First-principles data

| Formula | Case | Method | Remark | Result |
|---|---|---|---|---|
| aluminum (110) surface, bare before adsorption, with 17.8 × 10¹⁴ S atoms/cm² adsorbed | reaction S(g) → S(surface), 0.90 nm² cell | rev-vdW-DF2//r²SCAN+rVV10 | r2SCAN+rVV10 missed its lab check; a rebuilt layer, which a real surface needn't reach | mean reaction energy (from zero up to this coverage) -5.02 eV |
| hydroxylated monoclinic ZrO2(-111), with 4.5 bridging OH per nm², after replacing 4.5 OH per nm² by F | reaction OH(surface) + 1/2 F2(g) → F(surface) + 1/2 O2(g) + 1/2 H2(g), 1.33 nm² cell | RPBE//r²SCAN+rVV10 | not checked against measurements | mean reaction energy (from zero up to this coverage) -0.89 eV |
| rearranged configuration of a-SiO2 with free surface OH after HCl adsorption at 4.1 molecules/nm² | reaction HCl(g) → HCl(surface, split or whole), 1.45 nm² cell | RPBE//r²SCAN+rVV10 | not checked against measurements; a rebuilt layer, which a real surface needn't reach; its edge-sharing tetrahedra may be unusually reactive; one patch of a glass that a learned potential made | mean reaction energy (from zero up to this coverage) -0.60 eV; mean reaction energy (from 2.8 per nm² up to this coverage) -0.45 eV |
| rearranged form of bare β-Ga2O3(010), after replacing 7.3 O per nm² by S | reaction O(surface) + 1/2 S2(g) → S(surface) + 1/2 O2(g), 1.37 nm² cell | rev-vdW-DF2//r²SCAN+rVV10 | not checked against measurements; a rebuilt layer, which a real surface needn't reach | mean reaction energy (from zero up to this coverage) 0.87 eV |
| clean p(2×2)-reconstructed Si(100) surface with asymmetric (buckled) dimers after uptake of 0.8 HF/nm² | reaction HF(g) → HF(surface, split or whole), 1.18 nm² cell | RPA@PBEsol//r²SCAN+rVV10 | r2SCAN+rVV10 missed its lab check on metals | mean reaction energy (from zero up to this coverage) -2.91 eV |
| AlN(0001), with NH2 on three in four of the top Al atoms and NH3 on the rest, after replacing 9.0 NH2 per nm² by F | reaction NH2(surface) + HF(g) → F(surface) + NH3(g), 1.00 nm² cell | RPBE//r²SCAN+rVV10 | not checked against measurements; the polar slab has an unscreened field | mean reaction energy (from zero up to this coverage) -1.58 eV; mean reaction energy (from 6.0 per nm² up to this coverage) -1.25 eV |
| iridium (111) surface, bare before adsorption, with 3.9 × 10¹⁴ F atoms/cm² adsorbed | reaction 1/2 F2(g) → F(surface), 0.76 nm² cell | r²SCAN+rVV10 | this method missed its lab check | mean reaction energy (from zero up to this coverage) -2.65 eV; mean reaction energy (from 1.3 per nm² up to this coverage) -2.65 eV |
| clean p(2×2)-reconstructed Ge(100) surface with asymmetric (buckled) dimers after uptake of 1.6 HF/nm² | reaction HF(g) → HF(surface, split or whole), 1.28 nm² cell | r²SCAN+rVV10 | this method missed its lab check on metals | mean reaction energy (from zero up to this coverage) -1.67 eV; mean reaction energy (from 0.8 per nm² up to this coverage) -1.69 eV |
| initially bare cubic TaN(100), after replacing 1.3 N per nm² by O | reaction N(surface) + H2O(g) + 1/2 H2(g) → O(surface) + NH3(g), 0.77 nm² cell | rev-vdW-DF2//r²SCAN+rVV10 | not checked against measurements; a rebuilt layer, which a real surface needn't reach; r2SCAN+rVV10's magnetism here may be an artefact; the starting surface has a lower form | mean reaction energy (from zero up to this coverage) -0.86 eV |
| fluorinated α-Al2O3(0001), with 15.3 bridging F per nm², after replacing 1.5 O per nm² by 2 F each | reaction O(surface) + 2 HF(g) → 2 F(surface) + H2O(g), 1.37 nm² cell | r²SCAN+rVV10 | not checked against measurements; a rebuilt layer, which a real surface needn't reach | mean reaction energy (from zero up to this coverage) -0.17 eV; mean reaction energy (from 0.7 per nm² up to this coverage) -0.20 eV |
| copper (111) surface, bare before adsorption, with 1.5 × 10¹⁴ F atoms/cm² adsorbed | reaction 1/2 F2(g) → F(surface), 0.66 nm² cell | r²SCAN+rVV10 | this method missed its lab check | mean reaction energy (from zero up to this coverage) -3.19 eV |
| OH-covered m-HfO2(001) with 7.6 nm⁻² bridge-bonded OH, after one-for-one Cl-for-OH exchange of 0.9 OH nm⁻² | reaction OH(surface) + HCl(g) → Cl(surface) + H2O(g), 1.05 nm² cell | RPBE//r²SCAN+rVV10 | not checked against measurements | mean reaction energy (from zero up to this coverage) 0.12 eV |
| monolayer MoS2 with 8.6 × 10¹⁴ cm⁻² of its sulfur atoms replaced by chlorine | reaction S(surface) + 1/2 Cl2(g) → Cl(surface) + 1/2 S2(g), 1.40 nm² cell | HSE06//r²SCAN+rVV10 | not checked against measurements; a rebuilt layer, which a real surface needn't reach | mean reaction energy (from zero up to this coverage) 1.21 eV |
| previously adsorbate-free noncrystalline InGaZnO4 surface carrying 5.2 hydrogen adatoms per square nanometer | reaction H(g) → H(surface), 1.16 nm² cell | RPBE//r²SCAN+rVV10 | not checked against measurements; a rebuilt layer, which a real surface needn't reach; one patch of a glass that a learned potential made | mean reaction energy (from zero up to this coverage) -2.70 eV |
| rearranged configuration of a-Si3N4 with surface NH2 and NH after HF adsorption at 5.2 molecules/nm² | reaction HF(g) → HF(surface, split or whole), 1.16 nm² cell | r²SCAN+rVV10 | not checked against measurements; a rebuilt layer, which a real surface needn't reach; its edge-sharing tetrahedra may be unusually reactive; one patch of a glass that a learned potential made | mean reaction energy (from zero up to this coverage) -2.01 eV; mean reaction energy (from 3.4 per nm² up to this coverage) -1.69 eV |
| platinum (111) surface, bare before adsorption, with 7.5 × 10¹⁴ Cl atoms/cm² adsorbed | reaction Cl(g) → Cl(surface), 0.80 nm² cell | rev-vdW-DF2//r²SCAN+rVV10 | r2SCAN+rVV10 missed its lab check; r2SCAN+rVV10's magnetism here may be an artefact | mean reaction energy (from zero up to this coverage) -2.70 eV |
| surface formed by adsorbing 4.7 HF per nm² on fluorinated rutile SnO2(110) with terminal and bridging F coverages of 4.7 and 4.7 nm⁻², respectively | reaction HF(g) → HF(surface, split or whole), 1.29 nm² cell | HSE06//r²SCAN+rVV10 | not checked against measurements; a rebuilt layer, which a real surface needn't reach; sensitive to the slab's thickness | mean reaction energy (from zero up to this coverage) -0.41 eV; mean reaction energy (from 3.1 per nm² up to this coverage) -0.40 eV |
| initially bare RuAl(110), after adsorbing 12.0 H per nm² | reaction H(g) → H(surface), 1.00 nm² cell | rev-vdW-DF2//r²SCAN+rVV10 | r2SCAN+rVV10 missed its lab check; r2SCAN+rVV10's magnetism here may be an artefact | mean reaction energy (from zero up to this coverage) -3.02 eV |
| initially bare Ru(0001), after adsorbing 5.3 N per nm² | reaction 1/2 N2(g) → N(surface), 0.76 nm² cell | rev-vdW-DF2//r²SCAN+rVV10 | r2SCAN+rVV10 missed its lab check | mean reaction energy (from zero up to this coverage) -0.93 eV; mean reaction energy (from 4.0 per nm² up to this coverage) -0.41 eV |
| initially bare wurtzite ZnO(10-10), after replacing 4.5 O per nm² by 2 Br each | reaction O(surface) + 2 HBr(g) → 2 Br(surface) + H2O(g), 1.34 nm² cell | rev-vdW-DF2//r²SCAN+rVV10 | not checked against measurements; a rebuilt layer, which a real surface needn't reach | mean reaction energy (from zero up to this coverage) -2.30 eV; mean reaction energy (from 3.0 per nm² up to this coverage) -1.88 eV |
| (2×1)-reconstructed Si0.5Ge0.5(100) surface with every dimer atom capped by a single H, after adsorbing 0.8 × 10¹⁴ O atoms/cm² | reaction 1/2 O2(g) → O(surface), 1.23 nm² cell | rev-vdW-DF2//r²SCAN+rVV10 | r2SCAN+rVV10 missed its lab check on metals; a rebuilt layer, which a real surface needn't reach; one random arrangement of the alloy | mean reaction energy (from zero up to this coverage) -3.45 eV |
| initially bare NiAl(110), after adsorbing 8.7 O per nm² | reaction H2O(g) → O(surface) + H2(g), 0.92 nm² cell | rev-vdW-DF2//r²SCAN+rVV10 | r2SCAN+rVV10 missed its lab check; a rebuilt layer, which a real surface needn't reach; r2SCAN+rVV10's magnetism here may be an artefact | mean reaction energy (from zero up to this coverage) -1.29 eV |